Simulation summary

* wurtzite GaN [P63mc], Ge on Ga's site next to a vacancy of N, charge +1, spin 1/2, about C3v symmetry, nucleus: Ga with 3 N at 1.94 Å, 3.19 Å from the atom with the most spin, mean of 3 alike: DD-PBE0 on HSE06 geometries quadrupole coupling eQVzz/h of ⁶⁹Ga 45.0 MHz, net spin on the atom (in its Voronoi cell) 0.088 electrons
* Rh(100) with adsorbed CH3C(O)O: optB88-vdW//rev-vdW-DF2 (remark: the same calculation in rev-vdW-DF2 missed its lab check) formation energy (against CH4(g), H2O(g) and H2(g)) 1.16 eV
* α-cristobalite SiO2(101) surface with 4.9 single silanol groups/nm², reaction O-SiH2(NHtBu)* + iPrOH → O-SiH2(OiPr)* + tBuNH2 (co-reactant's ligand exchange; following O-H* + SiH2(NHtBu)2 → O-SiH2(NHtBu)* + tBuNH2; the grafted Si is bonded to one O of the surface), slab area 1.63 nm² per cell: HSE06-D3(BJ)//r2SCAN+rVV10 with a ωB97M-V cluster correction (remark: not checked against measurements; the by-product is still bonded) reaction energy (from the separated reactants to the adsorbed products, before desorption) -0.31 eV, desorption energy of the gaseous product 0.12 eV
* amorphous In-Ga-Zn-O (In:Ga:Zn = 3:2:1), H on metal at an O vacancy holding one H (charge +1): LAK on r2SCAN geometries (remark: such values missed their lab check, which had only other elements; a learned potential made the glass; some sites include a lasting rearrangement of the glass) size of the quadrupole coupling C_Q of ²H (mean over the 6 sites where it's bonded to 1 In and 1 Ga) 0.064 MHz